corundum (aluminium oxide), N interstitial, charge -3, no free-carrier scattering, 1e20 defects/cm³, 300 K, relaxation-time approximation / PBEsol (partly with r²SCAN force constants) + T-matrix and Boltzmann transport (remark: the same calculation in r2SCAN missed its lab check on dopants that give free carriers; the defect's scattering is probably a little low) / frequency below which phonons carry 50% of the heat: 3.7 THz / cutoff phonon mean free path for 50% accumulation of κ_lat: 66 nm